At the PBE level, KS2Ti (R-3m, no. 166) (-1.5% isotropic strain within the (11-20) plane) shows a lattice constant c of 21.56 Å, a mass density of 3.032 g/cm3, a mean nearest-neighbour (NN) spacing of 2.630 Å, a shortest S–neighbor distance in the first coordination shell of 2.491 Å, a maximum distance from S to its first-shell neighbors of 2.518 Å and an ε⊥ (normal to the (11-20) plane) of 0.829 %.